Within HISS, As on O's site in monoclinic HfO2 [P21/c] (on the O site with 3 Hf neighbours at a mean 2.08 Å, net spin 0 μB at charge +1 and 1 μB at charge 0) (remark: it has rearranged away from the named sites; a lower electronic state was found; one charge is never the lowest (negative U); the host also self-traps holes; such barriers missed their lab check, and real ones can be far lower) is found to have a classical barrier for hole capture at charge state 0 (configuration-coordinate diagram) of 2.43 eV and a Marcus barrier for valence-band hole capture by the 0 charge state of 0.71 eV.